Simulation summary

When KNaS3Sn (Pnma) is calculated with HSE06, the theoretical minimum direct band gap is 2.04 eV and the theoretical band gap including spin-orbit coupling is 2.04 eV.